## tetragonal Ti5Mn (P4/mmm)
DFT-r2SCAN results
Fermi-level DOS projected onto Ti 3d orbitals (per eV per Ti atom): 0.93
Fermi-level DOS projected onto Mn 3d orbitals (per eV per Mn atom): 0.41

## cubic Nb9Mo7 (Pm-3m)
DFT-r2SCAN results
Fermi-level DOS projected onto Nb 4d orbitals (per eV per Nb atom): 0.46
Fermi-level DOS projected onto Mo 4d orbitals (per eV per Mo atom): 0.54

## orthorhombic LaPtAl4 (Cmcm)
DFT-r2SCAN results
Fermi-level DOS projected onto La 5d orbitals (per eV per La atom): 0.47
Fermi-level DOS projected onto La 4f orbitals (per eV per La atom): 0.11
Fermi-level DOS projected onto Pt 5d orbitals (per eV per Pt atom): 0.14
Fermi-level DOS projected onto Al 3p orbitals (per eV per Al atom): 0.24

## tetragonal ThSiSe (I4/mmm)
DFT-r2SCAN results
Fermi-level DOS projected onto Th 6d orbitals (per eV per Th atom): 0.11
Fermi-level DOS projected onto Th 5f orbitals (per eV per Th atom): 0.096
Fermi-level DOS projected onto Si 3p orbitals (per eV per Si atom): 0.14
Fermi-level DOS projected onto Se 4p orbitals (per eV per Se atom): 0.022